- Cd2Ge in Fm-3m: r²SCAN mean density of states in a window of roughly ±0.4 eV centred on EF 0.207 states/eV per atom
- tetragonal Ge1 Rh1 Ru1 Ta1 (100) in I-4m2, 8.0 Å slab: r²SCAN mean density of states in a window of roughly ±0.2 eV centred on EF 0.705 states/eV per atom
- monoclinic ordered Hf0.5Ti0.5WSi2 in Pm: HSE06 mean density of states in a window of roughly ±0.4 eV centred on EF 0.222 states/eV per atom
- V8Mo3 in C2/m, (110) surface, 7.9 Å film: HSE06 (remark: doubtful: it includes the strain energy of another functional's geometry) surface formation energy 2.98 J m-2